DFT results

compound & space group & system & functional & remark & result \\
\hline
Zr2N2O & C2/m & (100) surface, 9.5 Å film & r2SCAN+D3(BJ)-ATM & - & valence band maximum below the vacuum level 4.32 eV \\
ordered CdS0.2Te0.8 & I-4m2 & - & DFT-PBEsol & - & formation energy per atom -0.41 eV per atom \\
rubidium lithium fluoride RbLi2F3 & Immm & (1 0 0) surface, thickness t = 9.6 Å & DFT-r2SCAN & - & EA 0.50 eV \\
rubidium iridium oxide Rb4IrO4 & I4/m & neutral missing O atom, 36-atom simulation cell & HSEsol & not the ground state; doubtful & calculated largest energy gap near the Fermi level 0.547 eV \\
(0 0 1)-oriented LiInSi2O6 surface & C2/c & thickness t = 10.1 Å & HSE12 & - & EA 3.49 eV \\
CrNi7 & Fm-3m & neutral C interstitial, 32-atom cell, Ni-rich & PET-OMat-S (machine-learned potential) & - & E_f 0.65 eV \\
Ti3Cu intermetallic & P4/mmm & neutral missing Ti atom (next to 4 Cu and 8 Ti), 32-atom simulation cell & DFT-r2SCAN & - & average outward breathing displacement of the defect's nearest neighbours 0.002 Å; largest host-atom relaxation distance 0.100 Å \\
KLiCu2Br4 & I222 & - & DD-RSH-CAM & - & calculated largest energy gap near the Fermi level 5.285 eV; calculated E_LUMO − E_HOMO 5.285 eV \\
SrAg2GeSi & I4mm & - & DFT-PBEsol & without LO-TO splitting & ω_max(Γ) 328 cm^-1 \\
NiAs-type AlP & P63/mmc & - & HSEsol & - & density of states within about 0.4 eV of the Fermi energy 0.107 states/eV per atom \\
niobium chromium silicide Nb2Cr3Si & P63/mmc & - & PET-OMat-S (machine-learned potential) & - & formation energy per atom -0.34 eV per atom \\
(1 0 0)-oriented SrBe2PAs surface & I4mm & thickness t = 7.4 Å & DFT-PBEsol & doubtful: the cells may differ in a second way, such as a distortion that only some of them made, so their differences needn't come from the stated change & EA 3.73 eV \\
calcium tantalum arsenide CaTaAs2 & R-3m & - & DFT-PBEsol & - & density of states within about 0.4 eV of the Fermi energy 0.438 states/eV per atom \\
Ru3Pt5 intermetallic & P4/mmm & substitutional Ag on the Ru site (site 2 of 2), x_Ag = 16.7% & DFT-r2SCAN & - & density of states within about 0.4 eV of the Fermi energy 1.239 states/eV per atom \\
CaBe2Ge2-type ThCo2P2 & - & - & DFT-PBEsol & - & density of states within about 0.2 eV of the Fermi energy 0.326 states/eV per atom; spin polarization around the Fermi energy 20.08 %; highest spin magnetic moment among all atomic sites 0.660 μB \\
(1 1 0)-oriented Rb2TeSe2 surface & Cmc21 & thickness t = 6.3 Å & DFT-PBEsol & - & surface energy 0.22 J/m^2 \\
Au5Zn2Al2 intermetallic & C2/m & (0 0 1) surface, thickness t = 5.2 Å & PET-OMAD-S (machine-learned potential) & - & surface energy 0.72 J/m^2 \\
ordered Hg0.5Zn0.5Te & C222 & neutral missing Te atom (site 2 of 2), 24-atom simulation cell & DFT-r2SCAN & - & average outward breathing displacement of the defect's nearest neighbours -0.058 Å; largest host-atom relaxation distance 0.850 Å \\
platinum gallium germanide PtGaGe & F-43m & (1 1 0) surface, thickness t = 10.5 Å & DFT-r2SCAN & - & mean nearest-neighbor separation 2.548 Å; distance between the top and bottom atomic planes of the slab 8.639 Å; shortest interatomic distance 2.500 Å \\
ordered Hg0.125Zn0.875S & P3m1 & neutral antisite Hg on the Zn sublattice (site 4 of 7), relative to the pure elements, supercell of 48 atoms & DFT-r2SCAN & - & E_f 1.71 eV \\
RuNiCuAl3 intermetallic & P3m1 & - & DFT (LDA) & - & density of states within about 0.4 eV of the Fermi energy 0.457 states/eV per atom \\
CoNi3Al3 intermetallic & Imm2 & (1 0 0) surface, thickness t = 5.3 Å & r2SCAN+rVV10 & doubtful: it includes the strain energy of another functional's geometry & surface energy 2.23 J/m^2 \\
Mg6InSn intermetallic & P4/mmm & substitutional Tl on the In site, 1-in-8 replacement & SevenNet-0 (machine-learned potential) & - & substitution energy 0.21 eV \\
strontium lead telluride Sr3PbTe4 & P4/mmm & (1 1 0) surface, thickness t = 16.4 Å & DFT-r2SCAN & - & EA 2.98 eV \\